Cl substituting for Co at the coincidence interface of Si-terminated CoSi2(111) with N-terminated wurtzite AlN(000-1), one solute atom per 1.10 nm², matched at 9:13 surface cells, rotated by 13.9°, AlN strained by 0.7% and 0.7% by DFT-r2SCAN (remark: not checked against measurements; an idealized interface, with no sites tried inside the AlN) → energy of the solute at its most stable segregation site minus that on a substitutional site in bulk CoSi2 -1.81 eV
S substituting for Co at the coincidence interface of Si-terminated CoSi2(111) with N-terminated WC-type TaN(0001), one solute atom per 0.86 nm², matched at 7:12 surface cells, rotated by 10.9°, TaN strained by -2.2% and -2.2% by RPBE (remark: not checked against measurements; an idealized interface, with no sites tried inside the TaN; a lower structure may exist; the clean interface may be only metastable) → energy of the solute at its most stable segregation site minus that on a substitutional site in bulk CoSi2 -1.00 eV
Cl substituting for Si at the Σ9 (221)[1-10] symmetric tilt grain boundary in fluorite CoSi2, substituting on the most open Si site, one solute atom per 1.27 nm² by DFT-r2SCAN (remark: not checked against measurements) → segregation energy from substitutional solution in the CoSi2 bulk (negative when the solute is bound) -0.58 eV
P substituting for Co at the coincidence interface of Si-terminated CoSi2(111) with β-Si3N4(0001), one solute atom per 0.49 nm², matched at 4:1 surface cells, rotated by 0°, Si3N4 strained by -1.2% and -1.2% by DFT-PBEsol (remark: not checked against measurements; an idealized interface, with no sites tried inside the Si3N4) → energy of the solute at its most stable segregation site minus that on a substitutional site in bulk CoSi2 -0.71 eV
P substituting for Co at the coincidence interface of Si-terminated CoSi2(111) with Ti(0001), substituting on the most compressed Co site, one solute atom per 0.86 nm², matched at 7:12 surface cells, rotated by 10.9°, Ti strained by -2.2% and -2.2% by DFT-r2SCAN (remark: not checked against measurements; an idealized interface, with no sites tried inside the Ti; the partner has distorted; the host has moments that may be an artifact; the interface was relaxed in a higher electronic state) → segregation energy from substitutional solution in the CoSi2 bulk (negative when the solute is bound) 0.32 eV
Sb on the Si site at the Si-terminated CoSi2(111)/Si-terminated 3C-SiC(111) coincidence interface, substituting on the most compressed Si site, one solute atom per 1.10 nm², matched at 9:13 surface cells, rotated by 13.9°, SiC strained by 1.5% and 1.5% by DFT-r2SCAN (remark: not checked against measurements; an idealized interface, with no sites tried inside the SiC) → segregation energy from substitutional solution in the CoSi2 bulk (negative when the solute is bound) 0.45 eV
Cl substituting for Co at the coincidence interface of Si-terminated CoSi2(111) with Ru(0001), substituting on the most compressed Co site, one solute atom per 0.86 nm², matched at 7:13 surface cells, rotated by 5.2°, Ru strained by 2% and 2% by DFT-r2SCAN (remark: not checked against measurements; an idealized interface, with no sites tried inside the Ru; the solute relaxes over 1 Å off that site) → segregation energy from substitutional solution in the CoSi2 bulk (negative when the solute is bound) 0.17 eV
S substituting for Co at the coincidence interface of Si-terminated CoSi2(111) with bcc Ta(110), one solute atom per 1.22 nm², matched at 5:8 surface cells, rotated by 24.7°, Ta strained by 0.5% and -1.5% by DFT-PBEsol (remark: not checked against measurements; an idealized interface, with no sites tried inside the Ta; the solute relaxes over 1 Å off that site) → energy of the solute at its most stable segregation site minus that on a substitutional site in bulk CoSi2 -0.45 eV